With r2SCAN with HSE06 band edges, we obtain for Cl(O) in Bi2 O10 Se3 [No. 15] (on the 8f position with (x, y, z) = (0.21, 0.4, 0.02)) a zero phonon line (electron capture at charge +1) of 2.51 eV, a relaxation energy (electron capture at charge +1) of 1.54 eV, a mean phonon energy (electron capture at charge +1) of 39 meV, a classical barrier to nonradiative capture (electron capture at charge +1) of 0.15 eV, an emission peak if radiative (electron capture at charge +1) of 0.97 eV and an emission width at 300 K (electron capture at charge +1) of 0.72 eV.

With r2SCAN, we obtain for a neutral O vacancy in CaNbO3 [Pnma] (site 8d at 0.2 0.54 0.7, O-rich) a unrelaxed formation energy of 6.52 eV.

With r2SCAN+rVV10, we obtain for the cadmium sulphide (11-20) surface [No. 186] (outermost layer CdS, subsurface CdS) a surface energy of 0.57 J/m².

With r2SCAN+rVV10, we obtain for neutral Va(Ga) in Al1 Ga1 Se4 Sr1 [No. 125] (μ_Ga at the Ga-rich limit) a unrelaxed formation energy of 4.95 eV and a change of net moment of 1 μB.

Calculations on the zirconium silicon telluride (001) surface [No. 129] (outermost layer Te, subsurface Zr) with r2SCAN+rVV10 yield an outer atoms move out from slab middle (Te) of 0.02 Å.

Calculations on H(i) in scandium tungstate [No. 60] with r2SCAN with HSE06 band edges yield a zero phonon line (hole capture at charge -1) of 4.26 eV, a relaxation energy (hole capture at charge -1) of 2.48 eV, an emission peak if radiative (hole capture at charge -1) of 1.78 eV and an emission width at 300 K (hole capture at charge -1) of 0.91 eV.

Calculations on the lanthanum iodide (010) surface [No. 63] (outermost layer I, subsurface 2 I, from the bulk band edges) with HSE06 yield an electron affinity of 3.83 eV.

Calculations on the Ni1 Sb3 (211) surface [No. 204] (outermost layer Sb, subsurface half a plane of Sb and Ni2Sb2 and, on the other side, outermost layer half a plane of Sb, subsurface Ni2Sb4, Sb, 2 Sb and Ni2Sb2) with r2SCAN yield a mean surface energy of 0.69 J/m² and a mean tensile surface stress averaged over directions of 0.9 N/m.

With r2SCAN+rVV10, we obtain for F6 Ga1 Ge1 In1 [No. 156] an energy of formation of -2.39 eV per atom.

Calculations on the Co_Sn–Sn_Co double antisite in Co1 Sn3 [No. 142] (charge: 0) with r2SCAN yield an energy to exchange two nearby atoms of 2.13 eV.

With HSE06, we obtain for interstitial H in Ba(OH)I [Pnma] a transition level above valence band (+1/-1) of 3.50 eV and a transition level below conduction band (+1/-1) of 1.77 eV.

Calculations on Va(Rb) in Rb1 Sb2 [No. 12] with r2SCAN+rVV10 with HSE06 band edges yield a transition level above valence band (0/-1) of 0.08 eV and a transition level below conduction band (0/-1) of 0.80 eV.

Calculations on Va(Ga) in CuPt-type In0.5Ga0.5P (Δμ at the growth limit of lowest defect ΔHf) with r2SCAN with HSE06 band edges yield a formation energy with Fermi level at valence band top (charge +1) of 1.95 eV, a formation energy with Fermi level at valence band top (charge 0) of 2.76 eV, a formation energy with Fermi level at valence band top (charge -2) of 4.81 eV and a formation energy with Fermi level at valence band top (charge -3) of 5.61 eV.

Calculations on Bi on Ge's site next to Si on Ge's site in diamond-cubic Ge [Fd-3m] with HSE06 yield a binding energy (positive if they attract) (Fermi level at the valence band's top) of -0.03 eV, a binding energy (positive if they attract) (Fermi level at mid-gap) of -0.03 eV, a binding energy (positive if they attract) (Fermi level at the conduction band's bottom) of -0.03 eV and a binding energy (positive if they attract) (between neutral defects) of -0.03 eV.

Calculations on Va(Sr) in Au2 O4 Sr1 [No. 88] with HSE06 (remark: further charges may be stable) yield a transition level above valence band (-1/-2) of 0.99 eV and a transition level below conduction band (-1/-2) of 2.26 eV.

Calculations on Ga2 Mg1 O8 V3 [No. 12] with r2SCAN+U yield a net moment of 0.00 μB per atom.